{"formula": "Si2GeO6", "sg": "C2, #5", "xc": "GLLB-SC", "remark": "doubtful", "orientationally averaged effective hole mass (harmonic average) [m₀]": 3.723}
{"formula": "AgAu5", "sg": "P2/m, #10", "case": "+2.4% biaxial strain parallel to (001)", "xc": "PBE", "atomic volume [Å³/atom]": 18}
{"formula": "Pb2OS", "sg": "P-4m2, #115", "xc": "MS2", "theoretical band gap [eV]": 0.2}
{"formula": "ScCuSe2", "sg": "I41/amd, #141", "xc": "PBE", "D_calc [g/cm3]": 5.557, "mean nearest-neighbor separation [Å]": 2.688, "a-axis length [Å]": 5.376, "unit-cell parameter c [Å]": 11.02, "mean bond length between the Cu site and its 4 nearest neighbours [Å]": 2.688, "experiment": "ScCuSe2 (trigonal, P-3): density = 5.39 g/cm³ (X-ray)"}